Computed values

## trigonal Fr$_{2}$PbF$_{6}$ in P$\bar{3}$m1
r2SCAN results
electron effective mass in the ab plane: 0.93 mₑ
electron m* (∥ c): 0.97 mₑ